Compound  Case  Functional  Remark  Result
reaction Ru(Me-amd)2* → Ru(CH3NC(CH2)NCH3)(Me-amd)* + H* on Ru(10-11)  Me-amd: N,N'-dimethylacetamidinate  optB88-vdW//rev-vdW-DF2  the same calculation in rev-vdW-DF2 missed its lab check  forward activation barrier from the adsorbed reactant 0.33 eV
amorphous InGaZnO4 of low density (5.53 g/cm³)  O atom (bonded to 1 In, 1 Ga and 1 Zn; 3.26 Å from the defect) at an O vacancy (charge +2; the missing O was bonded to 2 In and 2 Ga; nearest metals In at 2.3 Å, Ga at 2.5 Å, In at 2.6 Å, Ga at 3.0 Å and Ga at 3.3 Å)  LAK on r²SCAN geometries  such values missed their lab check; a learned potential made the glass  electric quadrupole coupling constant C_Q of the O-17 nucleus 4.95 MHz
a-SiO2 surface at a coverage of 4.1 F nm⁻²  etch step (*O)2SiF2 + COF2(g) → (*O)SiF3 + *OCOF (COF2 breaking the Si-O back bond), central Si with r(Si–F) = 1.56, 1.58 Å and r(Si–O) = 1.60, 1.61 Å before reaction, scissile bond 1.61 Å, A_cell = 1.45 nm²  transition-state theory on RPBE//r²SCAN+rVV10  r2SCAN+rVV10 missed its lab check on barriers; one patch of a glass that a learned potential made; one site of one small amorphous model; the surface is metastable, as it has a lower form  log₁₀ of the barrier-crossing rate (s⁻¹ per free site) from the gas phase at 25 °C and 1 Torr -39.2; log₁₀ of the barrier-crossing rate (s⁻¹ per free site) from the gas phase at 250 °C and 1 Torr -22.1; log₁₀ of the barrier-crossing rate (s⁻¹ per free site) from the gas phase at 600 °C and 1 Torr -12.8
amorphous HfO2 surface with an OH density of 6.7 nm⁻²  HfCl4 adsorbed on a full inhibitor layer of acetylacetone (enol) (bound by Hacac + OH* → C5H7O2* + H2O; 3.3 per nm²), 1.19 nm² periodic slab model  r²SCAN+rVV10  not checked against measurements; one patch of a glass that a learned potential made; the adsorbed precursor has a lower state, perhaps behind a barrier  energy change on adsorption of the intact molecule (negative if bound) -0.60 eV